First-principles data

hybrid DFT (HSE06) run on zinc telluride (ZnTe), Sb substitutional on Te (SbTe), charge -1 finished: on-site IFC of Sb (isotropic) = 10.3 eV/Å²